First-principles data

* AgCu₅Al₂ (space group Amm2): DFT (PBEsol) (remark: doubtful: the k-mesh, or the interpolation on it, may be too coarse) average DOS within approximately ±0.2 eV of the Fermi level 0.298 states/eV per atom
* V₃B₄ (space group Immm), +1.6% biaxial strain in the (001) plane: DFT (PBEsol) average DOS within approximately ±0.2 eV of the Fermi level 0.426 states/eV per atom, E(ε) − E(0) 8.643 meV/atom, ⟨σ_∥⟩ (tension positive) 10.27 GPa
* YZn3 (space group Fm-3m), at 3 GPa: DFT (PBEsol) average DOS within approximately ±0.2 eV of the Fermi level 0.266 states/eV per atom, mean Fermi velocity ⟨v_F⟩ 9.149 10⁵ m/s
* AgInTe2 (space group R3m), -2.4% biaxial strain in the (11-20) plane, other dimensions held: DFT (PBEsol) average DOS within approximately ±0.2 eV of the Fermi level 0.461 states/eV per atom, mean Fermi velocity ⟨v_F⟩ 6.489 10⁵ m/s, E(ε) − E(0) 10.89 meV/atom, ⟨σ_∥⟩ (tension positive) -2.997 GPa
* hcp elemental ruthenium, at 6 GPa: vdW-DF-cx average DOS within approximately ±0.2 eV of the Fermi level 0.774 states/eV per atom, mean Fermi velocity ⟨v_F⟩ 6.775 10⁵ m/s
* Ru2GeSi (space group Pmn21), on the lattice of Ni2GeSi: DFT (PBEsol) average DOS within approximately ±0.2 eV of the Fermi level 0.726 states/eV per atom
* PtWS₂Te₂ (space group P3m1): DFT-LDA average DOS within approximately ±0.2 eV of the Fermi level 0.515 states/eV per atom
* Zr₆FeTe₂ (space group P6̄2m): DFT (PBEsol) average DOS within approximately ±0.2 eV of the Fermi level 0.828 states/eV per atom
* TaNbP₂ (space group Pmm2), -1% uniaxial strain along [100]: DFT (PBEsol) average DOS within approximately ±0.2 eV of the Fermi level 0.171 states/eV per atom, E(ε) − E(0) 1.153 meV/atom, uniaxial stress (+ tensile, − compressive) -2.269 GPa
* FeNiGe (space group P63/mmc), +2.4% biaxial strain in the (11-20) plane, other dimensions held: LDA (VWN) average DOS within approximately ±0.2 eV of the Fermi level 1.096 states/eV per atom, spin polarization near the Fermi level -56.23 %, highest spin magnetic moment among all atomic sites 2.357 Bohr magnetons
* HfZrNi₂Si₄ (space group Pm), +3% biaxial strain in the (001) plane, other dimensions held: RPBE average DOS within approximately ±0.2 eV of the Fermi level 0.316 states/eV per atom
* FeNiB₂ (space group Pmn2₁), +1.5% uniaxial strain along [100]: DFT (PBE) (remark: doubtful) average DOS within approximately ±0.2 eV of the Fermi level 0.288 states/eV per atom